DFT results

Within r2SCAN, SnPbGe6Se6Te2 (Pm) is found to have a formation energy of -0.2 eV per atom.

Within PBEsol, Ga3B4P7 (I-4m2) is found to have a formation energy of -0.2 eV per atom.

Within PBEsol, CoAu2CuSn4 (P3m1) is found to have a formation energy of -0.1 eV per atom.

Within r2SCAN, ScMo2AlIn3 (Fmm2) is found to have a formation energy of -0.1 eV per atom.

Cd2Cu3Si (P63/mmc) was studied in HSE06 (remark: doubtful: it includes the strain energy of another functional's geometry), where its formation energy equals 0.0 eV per atom.

Within rev-vdW-DF2, Pd2Ga2Al (P-3m1) (remark: doubtful: it includes the strain energy of another functional's geometry) is found to have a formation energy of -0.6 eV per atom.

Within r2SCAN, CaAg2S2 (P-3m1) is found to have a formation energy of -1.1 eV per atom.

SrAl2As2 (P63/mmc) was studied in PBEsol+D3(BJ) (remark: doubtful: it includes the strain energy of another functional's geometry), where its formation energy equals -0.7 eV per atom.